{"compound": "low-density amorphous InGaZnO4 (4.75 g/cm³)", "system": "O atom (neighbours Zn at 1.86 Å (which has 4 O), In at 2.11 Å (5 O), In at 2.17 Å (3 O); 2.92 Å from the defect) at an O vacancy holding one H (charge -1; as H on metal; the missing O was bonded to 2 In, 1 Ga and 1 Zn; nearest metals Zn at 2.1 Å, Ga at 2.2 Å, In at 2.6 Å, Ga at 3.2 Å and In at 3.2 Å)", "method": "r²SCAN", "remark": "not checked against measurements; a learned potential made the glass; it may ionize in a larger cell; metals trap two of the electrons, and in HSE06 such forms are almost never as stable as charge +1; includes a lasting rearrangement of the glass; without the cell's charged background, about 0.2 eV higher per unit of positive charge; with the core hole its sign may differ", "initial-state ΔBE(O 1s) vs. the O mean in the defect-free film [eV]": -1.06, "initial-state chemical shift of the O 1s XPS binding energy from the same atom's defect-free value [eV]": -0.48}